Calculated properties

BaLa4As2Se2S (I4/mmm) was studied in r2SCAN+rVV10, where its bulk modulus equals 67 GPa. Within r2SCAN+U+rVV10, triclinic Cr5Si2O12 (P-1) is found to have a bulk modulus of 83 GPa. Within r2SCAN+rVV10, monoclinic BaInAsTe (P2_1/c) is found to have a bulk modulus of 24 GPa. Within PBEsol, cubic Tl2Te (thallium(I) telluride) (Fm-3m) is found to have a bulk modulus of 23 GPa. Within r2SCAN, monoclinic SrB6O10 (strontium hexaborate) (P2_1) is found to have a bulk modulus of 162 GPa. monoclinic Ta2O5 (tantalum pentoxide) (C2/m) was studied in r2SCAN, where its bulk modulus equals 118 GPa. orthorhombic BaCu2ZrS4 (P222_1) was studied in r2SCAN+rVV10, where its bulk modulus equals 42 GPa. orthorhombic TiRh3Ga2 (Cmmm) was studied in PBEsol, where its bulk modulus equals 214 GPa. cubic NiGe (nickel germanide) (P2_13) was studied in r2SCAN, where its bulk modulus equals 149 GPa. YIF2 (P-3m1) was studied in r2SCAN+rVV10, where its bulk modulus equals 65 GPa. Within r2SCAN+rVV10, trigonal InZr2AsTe2 (P-3m1) is found to have a bulk modulus of 57 GPa. cubic Th3HfO8 (Pm-3m) was studied in r2SCAN+rVV10, where its bulk modulus equals 216 GPa.